Simulation summary

| compound | symmetry | case | method | cell volume per atom [Å³/atom] |
|---|---|---|---|---|
| WFe6Ir | P4/mmm | - | PBEsol | 12.0 |
| PbAg2GeO4 | I222 | - | PBEsol | 14.5 |
| Ba4O3 | R-3m | - | r2SCAN | 26.2 |
| Mn5Pd | Pmmm | - | r2SCAN | 11.3 |
| Ti8Ge | I4/mmm | - | GFN1-xTB (tight binding) | 17.2 |
| Ti2BN | Cmcm | +3% strain applied along the [010] axis | PBEsol | 10.1 |
| ThCr2Ge2 | I4/mmm | pressure: 2.5 GPa | MACE-MPA-0 (machine-learned potential) | 17.9 |
| KHCl2 | R-3m | - | HSE06 | 31.5 |
| Sr3Ga2As4 | C2/m | +0.5% strain applied along the [010] axis | PBEsol | 25.8 |
| Sc2CuGa2 | Amm2 | - | r2SCAN | 17.4 |
| AuZn2Pb | P4/mmm | - | PBEsol+D3(BJ) | 18.3 |
| BeCd4S5 | I-4 | (001) biaxial strain, ε = +1.5% | HSE06 | 23.0 |
| Pb4Zn2Se3Te3 | C2/m | pressure: 3 GPa | SevenNet-0 (machine-learned potential) | 27.3 |
| Ta3Nb4Ir6 | R-3m | - | PBEsol | 16.2 |
| CoNi4Al5 | P3m1 | pressure: 8 GPa | SevenNet-0 (machine-learned potential) | 12.5 |
| SrMn7O12 | Im-3 | - | MACE-MPA-0 (machine-learned potential) | 10.8 |